First-principles data

Within r²SCAN, BaMg2P2 in I4/mmm is found to have a directionally averaged hole effective mass (harmonic mean) of 0.548 mₑ.
coesite (O2Si) (biaxial ε_∥ = -1.6%, (010) plane) was studied in N12, where its directionally averaged hole effective mass (harmonic mean) equals 3.806 mₑ.
Within OFR2, Rb2CaSe2O8 in R-3m (on the lattice of Rb2PbSe2O8) (remark: doubtful) is found to have a directionally averaged hole effective mass (harmonic mean) of 5.119 mₑ.
Within MS-B86bl, Hf2TiSiO8 in P2/m (at 3 GPa) is found to have a directionally averaged hole effective mass (harmonic mean) of 1.891 mₑ.
C4O2Se4 in P2_1/c, #14 was studied in rVV10, where its directionally averaged hole effective mass (harmonic mean) equals 2.469 mₑ.
C8H10Se4 in P2_1, #4 was studied in rVV10, where its directionally averaged hole effective mass (harmonic mean) equals 1.618 mₑ, its G_H equals 3.67 GPa, its Hill-averaged Young's modulus equals 10.04 GPa and its Voigt-Reuss-Hill Poisson ratio ν_VRH equals 0.368.
N3NbSr3 in Cmcm, #63 (using the Ca3NbN3 cell parameters) was studied in TASK (remark: doubtful), where its directionally averaged hole effective mass (harmonic mean) equals 1.787 mₑ.
Within rVV10, MnC18N5H16O4 in P-1 (+4.5% uniaxial strain along [001]) (remark: doubtful) is found to have a directionally averaged hole effective mass (harmonic mean) of 1.376 mₑ.
Within r²SCAN, Mg2Cd3Se3Te2 in R3m (-4.5% biaxial strain in the (10-10) plane, other dimensions held) is found to have a directionally averaged hole effective mass (harmonic mean) of 0.343 mₑ, a strain-induced change in total energy of 44.52 meV atom⁻¹ and an average in-plane stress (σ_xx + σ_yy)/2 (tensile > 0) of -5.505 GPa.
stibnite (S3Sb2) was studied in LDA, where its directionally averaged hole effective mass (harmonic mean) equals 0.975 mₑ.
Within r²SCAN, C6Cu3LiNa2 in R32, #155 (using the Na2LiAu3C6 cell parameters) (remark: doubtful) is found to have a directionally averaged hole effective mass (harmonic mean) of 1.905 mₑ.
RaMgAsH in P3m1 was studied in r²SCAN, where its directionally averaged hole effective mass (harmonic mean) equals 0.896 mₑ, its G_H equals 27.12 GPa, its Hill-averaged Young's modulus equals 66.61 GPa, its elastic constant C11 equals 92.19 GPa and its elastic constant C12 equals 33.99 GPa.
HfO4Sn in P-4m2, #115 (under an applied pressure of 9 GPa) was studied in MS2, where its directionally averaged hole effective mass (harmonic mean) equals 1.370 mₑ.
LiCdBr3 in C2/m was studied in vdW-DF3-opt1, where its directionally averaged hole effective mass (harmonic mean) equals 0.980 mₑ.
Within MS-PBEl, Bi2O6Sr in P-31m, #162 is found to have a directionally averaged hole effective mass (harmonic mean) of 4.317 mₑ.
Within LDA, F6KSb in Fm-3m, #225 (remark: doubtful) is found to have a directionally averaged hole effective mass (harmonic mean) of 8.973 mₑ.